We ran one-shot HSE06 on r²SCAN+rVV10 orbitals and geometries on a free-standing ZrO2 slab (parent phase: antipolar orthorhombic Pbca, orientation: (001), cation layers: 4) (indices based on a 10.1 × 5.3 × 5.1 Å unit cell, bare surfaces) (remark: not checked against measurements; it may have no barrier to the lower form; only metastable) and found that its surface energy (mean of both faces) is 1.65 J/m2 and its energy relative to the bulk monoclinic (P21/c) phase is 736.2 meV per cation.
When an unsupported (11-20) nanosheet of 10 cation layers taken from the wurtzite polymorph of ZnO (P6_3mc) (O → NH substitution, 1 per 29 Å² on each side) is calculated with PBEsol on r²SCAN+rVV10 geometries (remark: not checked against measurements), the surface energy (mean of both faces, relative to the crystal and free NH3 and H2O at 0 K) is 1.18 J/m2, the energy relative to the bulk wurtzite (P63mc) phase and free NH3 and H2O at 0 K is 213.3 meV per cation and the energy change from the bare film (per O replaced by NH, taking up NH3 and giving off H2O, negative if favorable) is 0.232 eV.